First-principles data

| formula | system | functional | remark | result |
|---|---|---|---|---|
| low-density a-InGaZnO4 (ρ = 5.24 g/cm³) | O atom (bonded to 1 In, 1 Ga and 1 Zn; 3.53 Å from the defect) at interstitial H (charge -1; as H on metal; nearest metals Zn at 1.6 Å, Zn at 1.7 Å, In at 3.3 Å, Zn at 3.4 Å and Zn at 3.4 Å) | LAK on r2SCAN geometries | such values missed their lab check; a learned potential made the glass; usually not the lowest form at this charge | C_Q(¹⁷O) 4.89 MHz |
| amorphous oxide with a metal composition of In:Ga:Zn = 3:2:1 | O atom (bonded to 4 In; 3.86 Å from the defect) at an O vacancy holding one H (charge +1; as H on metal; the missing O was bonded to 2 In and 2 Ga; nearest metals In at 2.0 Å, Ga at 2.3 Å, In at 2.3 Å, Ga at 2.4 Å and In at 2.9 Å) | r2SCAN meta-GGA | such values missed their lab check; a learned potential made the glass | C_Q(¹⁷O) 2.45 MHz; EFG asymmetry parameter η 0.68 |
| amorphous oxide with a metal composition of In:Ga:Zn = 2:1:2 | O atom (bonded to 3 Zn; 3.92 Å from the defect) at interstitial H (charge -1; as a hydroxyl; nearest metals Zn at 2.3 Å, Zn at 2.4 Å, In at 2.5 Å, In at 2.7 Å and In at 3.3 Å) | HSE06 on r2SCAN geometries | such values missed their lab check; a learned potential made the glass; metals trap two of the electrons, and in HSE06 such forms are almost never as stable as charge +1; includes a lasting rearrangement of the glass | C_Q(¹⁷O) 4.04 MHz |
| amorphous InGaO_x (In/Ga = 1/1) | O atom (bonded to 1 In and 2 Ga at 1.86 to 2.16 Å), pristine, quenched model 1 | HSE06 on r2SCAN geometries | such values missed their lab check; a learned potential made the glass; the sign means little, as η is near 1 | C_Q(¹⁷O) 3.88 MHz |
| amorphous oxide with a metal composition of In:Ga:Zn = 3:1:2 | O atom (bonded to 1 In, 1 Ga and 1 Zn at 1.82 to 2.26 Å), pristine, quenched model 2 | LAK on r2SCAN geometries | such values missed their lab check; a learned potential made the glass | C_Q(¹⁷O) 3.70 MHz |
| amorphous Ga-Zn oxide (Ga:Zn = 1:1) | O atom (bonded to 1 Ga and 2 Zn; 3.99 Å from the defect) at an O vacancy (charge +2; the missing O was bonded to 2 Ga and 1 Zn; nearest metals Ga at 1.9 Å, Ga at 2.0 Å, Zn at 2.2 Å, Zn at 3.1 Å and Ga at 3.2 Å) | r2SCAN meta-GGA | such values missed their lab check; a learned potential made the glass | C_Q(¹⁷O) -3.74 MHz; EFG asymmetry parameter η 0.85 |
| amorphous In-Zn oxide (In:Zn = 1:1) | O atom (neighbours Zn at 1.90 Å (which has 4 O), Zn at 1.99 Å (4 O), Zn at 2.01 Å (4 O), Zn at 2.05 Å (4 O); 2.31 Å from the defect) at interstitial H (charge -1; as H on metal; nearest metals Zn at 1.8 Å, In at 1.9 Å, Zn at 2.0 Å, Zn at 3.0 Å and In at 3.1 Å) | HSE06 on r2SCAN geometries | such values missed their lab check; a learned potential made the glass; it may ionize in a larger cell; usually not the lowest form at this charge; the sign means little, as η is near 1 | C_Q(¹⁷O) -2.42 MHz; EFG asymmetry parameter η 0.96 |
| amorphous oxide with a metal composition of In:Ga:Zn = 1:3:6 | O atom (bonded to 1 Ga and 2 Zn; to 1 Ga and 3 Zn without the defect; 2.38 Å from the defect) at an O vacancy (charge 0; the missing O was bonded to 2 Ga and 2 Zn; nearest metals Ga at 1.4 Å, Ga at 1.6 Å, Zn at 2.1 Å, Zn at 2.5 Å and Zn at 3.3 Å) | r2SCAN meta-GGA | such values missed their lab check; a learned potential made the glass | C_Q(¹⁷O) -1.99 MHz; EFG asymmetry parameter η 0.81 |